[DFT (PBEsol)] ordered Ga0.25Al0.75N (No. 115), mercury substituting for aluminum (Hg_Al) (site 2 of 2), site fraction 1/24: total spin magnetic moment of the cell = 1 μB, maximum atom-resolved spin moment = 0.136 μB
[HSEsol] TiMnTe4 (P-3m1), Nb substituting for Ti, 1 in 4 (remark: doubtful): total spin magnetic moment of the cell = 12.1 μB
[r2SCAN meta-GGA] Ge3PO4F3 (P1), neutral F interstitial, 33-atom cell: total spin magnetic moment of the cell = 1 μB, maximum atom-resolved spin moment = 0.211 μB
[TASK] gallium monosulfide (No. 166), rhodium substituting for gallium (Rh_Ga), site fraction 1/14: total spin magnetic moment of the cell = 2 μB, maximum atom-resolved spin moment = 1.214 μB